Computed values

Ti diffusion along the Σ9 (221)[1-10] symmetric tilt grain boundary in fcc Rh by RPBE (remark: the same calculation in r2SCAN missed its lab check) -> energy barrier for migration along [1-10] of the pair formed by Ti on a Rh site and a Rh vacancy 0.80 eV, energy barrier for migration along [11-4] of the pair formed by Ti on a Rh site and a Rh vacancy 1.12 eV, activation energy for migration of the Ti interstitial or interstitialcy along [1-10] 0.47 eV, activation energy for migration of the Ti interstitial or interstitialcy along [11-4] 1.28 eV